{"formula": "La8PtCu2", "sg": "C2/m", "xc": "r²SCAN", "volume [Å³/atom]": 30}
{"formula": "KNaPaI6", "sg": "P-31c", "xc": "r2SCAN+rVV10", "volume [Å³/atom]": 45}
{"formula": "KFe(CO3)2", "sg": "R-3", "xc": "r2SCAN+U", "volume [Å³/atom]": 12}
{"formula": "RbTe2O6", "sg": "Fd-3m", "xc": "r²SCAN", "volume [Å³/atom]": 16}
{"formula": "Ba2PrRuO6", "sg": "C2/m", "xc": "r²SCAN", "volume [Å³/atom]": 16}
{"formula": "Mg4CuZn2", "sg": "R-3m", "xc": "r²SCAN", "volume [Å³/atom]": 18}
{"formula": "BaAg2GaSn", "sg": "P4/nmm", "xc": "r²SCAN", "volume [Å³/atom]": 25}
{"formula": "Tl3Mn2PaSe6", "sg": "C2/m", "xc": "r2SCAN+rVV10", "volume [Å³/atom]": 26}
{"formula": "C22H27Cl2NSn", "sg": "C2", "xc": "r2SCAN+rVV10", "volume [Å³/atom]": 10}
{"formula": "Ti10AuSn6", "sg": "P-31m", "xc": "r²SCAN", "volume [Å³/atom]": 19}
{"formula": "K3P", "sg": "P63/mmc", "xc": "r2SCAN+rVV10", "volume [Å³/atom]": 34}
{"formula": "Ca3YbN2I2", "sg": "P3m1", "xc": "r²SCAN", "volume [Å³/atom]": 22}